DFT results

Crystal	Symmetry	System	Theory	Result
Mo2SnB2	I-4m2	(001) surface, slab: large	RPBE	H adsorption energy (RPBE) 0.61 eV
Au2N3Nb4	R-3m, No. 166	(0001) slab, slab: large	RPBE	H adsorption energy (RPBE) 0.09 eV; OH adsorption energy using the revised PBE functional of Hammer, Hansen and Nørskov 0.74 eV; RPBE adsorption energy of H relative to that of OH -0.65 eV
Ge2LaNi	Cmcm, No. 63	(010) slab, slab: large	RPBE	H adsorption energy (RPBE) -0.21 eV; CO adsorption energy using the revised PBE functional of Hammer, Hansen and Nørskov -0.44 eV; RPBE adsorption energy of H relative to that of CO 0.23 eV
Ge2Sb4Zr3	Pmm2, No. 25	(001) slab, slab: large	RPBE	H adsorption energy (RPBE) 0.05 eV
Hf2N4Zr3	P-3m1, No. 164	(10-13) slab	RPBE	H adsorption energy (RPBE) -1.27 eV
Fe2SbAs3	P21	(100) surface	RPBE	H adsorption energy (RPBE) -0.04 eV
B4TiW2	Immm, No. 71	(112) slab	RPBE	H adsorption energy (RPBE) -0.34 eV
Rh3Cd2P	P4132	(110) surface	RPBE	H adsorption energy (RPBE) -0.48 eV; OH adsorption energy using the revised PBE functional of Hammer, Hansen and Nørskov 0.11 eV; RPBE adsorption energy of H relative to that of OH -0.59 eV
MoNbPt6	P4/mmm, No. 123	(112) slab, slab: large	RPBE	H adsorption energy (RPBE) -0.26 eV; S adsorption energy (RPBE) -1.80 eV; hydrogen adsorption energy minus sulfur adsorption energy calculated with the RPBE functional 1.55 eV
NiScTe2	Pmna, No. 53	(010) slab, slab: large	RPBE	H adsorption energy (RPBE) 0.26 eV; CO adsorption energy using the revised PBE functional of Hammer, Hansen and Nørskov -0.01 eV; RPBE adsorption energy of H relative to that of CO 0.28 eV
Ni2Pt7	I4/mmm, No. 139	(109) slab	RPBE	H adsorption energy (RPBE) -0.40 eV; S adsorption energy (RPBE) -1.56 eV; hydrogen adsorption energy minus sulfur adsorption energy calculated with the RPBE functional 1.16 eV
CaN7Nd6	R-3, No. 148	(3-2-12) slab, slab: large	RPBE	H adsorption energy (RPBE) -1.67 eV; Cl adsorption energy (RPBE) -0.62 eV; hydrogen adsorption energy minus chlorine adsorption energy calculated with the RPBE functional -1.05 eV